We ran PBEsol on B2 CoGa (space group Pm-3m) (-0.75% biaxial strain in the (111) plane) and found that its computed E_gap is 0.0 eV.
We ran HSE06 on PoSe2 (space group R-3m) and found that its computed E_gap is 0.8 eV.
We ran HISS on C6H4S4 (space group P21/c) (external pressure of 6 GPa) and found that its computed E_gap is 2.0 eV.
We ran HSE12s on CuAuSn intermetallic (space group I4/mmm) ((001) plane strained biaxially by +1%) and found that its computed E_gap is 0.0 eV.
When Hf2Mn intermetallic (space group I4/mmm) (cell parameters taken from Ta2Mn) is calculated with HSE06, the computed E_gap is 0.0 eV.
We ran HISS on CSe2 (carbon diselenide) (space group P42/mnm) (external pressure of 1 GPa) and found that its computed E_gap is 3.0 eV.
When barium titanium tin sulfide (Ba2TiSnS6) (space group P4mm) is calculated with HSE12s, the computed E_gap is 0.6 eV.
We ran r2SCAN on Co2Ni3Pt3Al4 intermetallic (space group Pm) (external pressure of 5 GPa) and found that its computed E_gap is 0.0 eV.
We ran PBEsol on Ge8Mg3O20Zn (space group Pm) and found that its computed E_gap is 2.5 eV.
When tantalum molybdenum oxide (TaMo3O8) (space group R-3) is calculated with r2SCAN, the computed E_gap is 0.0 eV.
When BiPS4Te2 (space group P1) is calculated with HSE06, the computed E_gap is 1.7 eV.
When Ba5Bi2OSe (space group P4/mmm) is calculated with HSE06, the computed E_gap is 1.1 eV.
We ran HSE06 on barium strontium bismuth oxide (BaSrBi2O6) (space group Cm) and found that its computed E_gap is 0.8 eV.
We ran HSE06 on TaCo4Al3 intermetallic (space group P4/mmm) and found that its computed E_gap is 0.0 eV.
When magnesium titanium nitride (MgTi2N) (space group C2/m) is calculated with HSE06, the computed E_gap is 0.0 eV.
When CuSeTeTi6 (space group P-6) is calculated with LDA, the computed E_gap is 0.0 eV.